Calculated properties

1. Cu2SrBa3Se4 in P6322: r²SCAN enthalpy of formation -1.54 eV per atom
2. GaAu3ZnSe4 in P2/m: r2SCAN+rVV10 enthalpy of formation -0.36 eV per atom
3. Li6TiSi in P4/nmm: r²SCAN enthalpy of formation -0.13 eV per atom
4. ZnAg2Tc in P2/m: r²SCAN enthalpy of formation -0.01 eV per atom